First-principles data

We ran r2SCAN on ThTi2N4 (Pnma) and found that its ΔHf is -1.7 eV atom⁻¹.

When YGaGeO5 (Pbam) (no spin) is calculated with r2SCAN, the ΔHf is -2.6 eV atom⁻¹.

When KMgSb (P4/nmm) is calculated with r2SCAN, the ΔHf is -0.8 eV atom⁻¹.

When PmBiO3 (Cm) is calculated with r2SCAN, the ΔHf is -2.5 eV atom⁻¹.

We ran r2SCAN+U on Mn2OF3 (Cmcm) and found that its ΔHf is -2.6 eV atom⁻¹.

We ran r2SCAN on KBe2H5 (P321) and found that its ΔHf is -0.2 eV atom⁻¹.

When LaFeTeO6 (P312) is calculated with r2SCAN+U, the ΔHf is -2.2 eV atom⁻¹.

We ran r2SCAN on SrAuGe3 (I4mm) and found that its ΔHf is -0.4 eV atom⁻¹.

When Cs4BSe2I3 (P-62m) (no spin) is calculated with r2SCAN, the ΔHf is -1.4 eV atom⁻¹.

When Sr3IrI3 (I4_132) is calculated with r2SCAN+rVV10, the ΔHf is -1.3 eV atom⁻¹.

When Sr2MoO5 (Cmcm) (no spin) is calculated with PBE, the ΔHf is -2.5 eV atom⁻¹.

We ran PBE on CsNa2BO3 (Pmmn) and found that its ΔHf is -1.8 eV atom⁻¹.

When Co3Ni (P6_3/mmc) is calculated with r2SCAN, the ΔHf is 0.0 eV atom⁻¹.

When Fe2B2O5 (P-1) is calculated with r2SCAN+U, the ΔHf is -2.2 eV atom⁻¹.

We ran r2SCAN on CsBiF6 (R-3) and found that its ΔHf is -2.4 eV atom⁻¹.

We ran r2SCAN on ScCo5 (Cmmm) and found that its ΔHf is -0.1 eV atom⁻¹.